Simulation summary

r²SCAN gives calcium ferrite-type CaAl$_2$O$_4$ (-3% biaxial strain parallel to (001)) (remark: doubtful) an E(ε) − E(0) of 24.27 meV per atom.